Simulation summary

crystal	symmetry	case	method	result	measured
RaAuSeF	P4/nmm	-	HSE06	calculated smallest direct gap 1.076 eV	-
Bi2Sn2O7	C2/m, monoclinic	12 GPa	rev-vdW-DF2	calculated smallest direct gap 1.713 eV	-
Al2SeS	R3m, rhombohedral	in the In2SeS lattice	SCAN+rVV10	calculated smallest direct gap 0.952 eV	-
B1 ZnO	-	-	HSE06	calculated smallest direct gap 3.861 eV	ZnO (P63mc): band gap 3.44 eV (0 K, direct)
Al3AsSb2	Pmm2, orthorhombic	-	r²SCAN	calculated smallest direct gap 1.016 eV	-
InB4P4Sb	I-4, tetragonal	in the GaB4P4Sb lattice	HSE06	calculated smallest direct gap 2.182 eV	-
NaGeSb	P63mc	+2% biaxial strain in the (0001) plane, other dimensions held	HSE06	calculated smallest direct gap 0.547 eV; strain energy per atom 6.390 meV/atom; mean in-plane stress σ∥ (positive = tensile) 1.738 GPa	-
ZnLuGaSe2STe	P1, triclinic	-	HISS	calculated smallest direct gap 3.291 eV; directional harmonic mean hole mass ⟨1/mh*⟩⁻¹ 0.516 m_e; G_VRH 11.04 GPa; polycrystalline Young's modulus (Hill) 29.12 GPa; Poisson's ratio (Hill) 0.318; polycrystalline longitudinal sound velocity 2.768 km/s	-
In3GaP2Sb2	C2, monoclinic	+3% (100) biaxial strain	LMBJ	calculated smallest direct gap 0.532 eV	-
CsCaI3	Cmcm	on the lattice of CsPbI3	GGA-PBEsol	calculated smallest direct gap 3.520 eV	-
PbZn3S4	P-43m, cubic	-	DD-r2SCANH	calculated smallest direct gap 2.892 eV	-
TiSnS4	P3m1, trigonal	-2% (0001) biaxial strain	rVV10	calculated smallest direct gap 0.539 eV	-